Formula	Symmetry	Case	Theory	Result
CdPbAs2	#115	constrained to the CdSnAs2 lattice	DFT-r2SCAN	average nearest-neighbor distance 2.620 Å; average Pb-site bond length (4 nearest neighbors) 2.688 Å
GeSi6C	#160	uniaxial [1-100] strain of +0.8%	GFN1-xTB (tight binding)	cell volume per atom 19.9 Å3/atom
HfPd	#63	-	WC	DOS near EF (about ±0.2 eV) 0.688 states/eV per atom; mean carrier speed at the Fermi energy 3.106 10⁵ m/s
CaInCl3	Cmcm	on the lattice of CaInBr3	DFT-r2SCAN	mean high-frequency relative permittivity 3.067; long-wavelength refractive index n∞ averaged over polarisation directions 1.751